Calculated properties

## (11-20)-oriented trigonal Pb2CdSeTe2 surface (P3m1), 8.7 Å film
r²SCAN results
ionization potential: 5.04 eV

## (001)-oriented monoclinic Ti2Te3 surface (C2/m), 17.3 Å film
r2SCAN+SOC results
ionization potential: 4.48 eV

## NbO2 (P21/c), (001) surface, 10.1 Å film
vdW-DF-cx results
ionization potential: 4.68 eV

## rhombohedral stannic selenide (R-3m), two-dimensional (2D) nanosheet, 2 layers
PBEsol+D3(BJ) results
ionization potential: 5.89 eV

## Mg2CdZn2S5 (I-4m2), (100) surface, 3.9 Å film
r²SCAN results
ionization potential: 6.33 eV

## (010)-oriented orthorhombic strontium trisulfide surface (Aea2), 12.1 Å film
v2-sregTM results
ionization potential: 4.98 eV

## (11-20)-oriented hexagonal MgPbSSe surface (P-6m2), 8.0 Å film
LDA results
ionization potential: 5.32 eV

## (010)-oriented monoclinic CaBiO2Cl surface (P2_1/m), 8.2 Å film
r²SCAN results
ionization potential: 6.04 eV

## (010)-oriented monoclinic K2BeO2 surface (P2_1/c), 8.6 Å film
r²SCAN results
ionization potential: 3.49 eV

## (10-11)-oriented trigonal RaAs2O6 surface (P-31m), 10.4 Å film
HISS results
ionization potential: 8.44 eV

## (11-20)-oriented rhombohedral ordered PbSe0.5Te0.5 surface (R3m), 6.5 Å film
r²SCAN results
ionization potential: 4.77 eV

## (001)-oriented monoclinic BaAgI3 surface (C2/m), 10.2 Å film
r²SCAN results
ionization potential: 5.97 eV